Simulation summary

transition-state theory on optB88-vdW//r2SCAN+rVV10 predicts that tris(tert-butoxy)(hydroxy)silane adsorbed on clean Ru(0001) surface (supercell area of 1.01 nm²) (remark: not checked against measurements; crowded by its periodic images) has an Arrhenius activation energy E<sub>a</sub>,des for desorption of the intact molecule, T = 250 °C of 1.66 eV, a decadic logarithm of the molecular desorption rate constant in s⁻¹ at 150 °C of -1.5, a decadic logarithm of the molecular desorption rate constant in s⁻¹ at 250 °C of 2.3, a decadic logarithm of the molecular desorption rate constant in s⁻¹ at 350 °C of 4.8 and a decadic logarithm of the molecular desorption rate constant in s⁻¹ at 450 °C of 6.7.
one-shot HSE06 on r2SCAN+rVV10 orbitals and geometries predicts that a free-standing (112) slab of tetragonal (P42/nmc) Hf<sub>0.5</sub>Zr<sub>0.5</sub>O<sub>2</sub> with 8 cation layers (indexed on a 3.6 × 3.6 × 5.2 Å cell, Hf and Zr in alternate planes, in-plane lattice relaxed, with areas as cut, bare) (remark: not checked against measurements) has a total energy of the corresponding bulk phase relative to the bulk m-phase (P21/c) of 125.9 meV per cation.